- tetragonal BeZnSe2 in P-4m2, no. 115: WC calculated E_gap 2.2 eV
- L10 CoFe: HSE06 calculated E_gap 0.0 eV [experimental value: CoFe (phase not stated): band gap = 0 eV (metallic, no gap)]
- Ru2Ir in P-6m2: HSE06 calculated E_gap 0.0 eV
- monoclinic ordered In0.25Al0.75As0.25Sb0.75 in Cm, no. 8, at 2 GPa: HSE06 calculated E_gap 1.1 eV
- MgHfO3 in R3c: HSE06 calculated E_gap 6.9 eV
- tetragonal LaOsSi3 in I4mm, no. 107, -3% biaxial strain in the (001) plane, other dimensions held: HSE06 calculated E_gap 0.0 eV
- LuCoZn in Imma: HSE06 calculated E_gap 0.0 eV
- monoclinic SnPtS2Te2 in P2/m, no. 10, -2.4% uniaxial strain along [100]: HSE06+D3(BJ) calculated E_gap 0.0 eV